Simulation summary

At the PW91 level, Pb4SeSTe2 in P2/m (remark: doubtful: it includes the strain energy of another functional's geometry) shows a Pb2SeTe–Pb2STe mixing energy (R-3m endmembers as reference) of 2.567 meV per atom.